formula; system; method; shortest hydrogen bond (O-H···O, from the surface's H to the acceptor) [Å]; largest change in In-O bond length on adsorption [Å]; largest change in C-O bond length on adsorption [Å]
In(acac)3 adsorbed on α-cristobalite SiO2(101) with 4.9 single silanols per nm²; coverage 0.61 per nm², intact; r2SCAN+rVV10; 1.69; 0.039; 0.019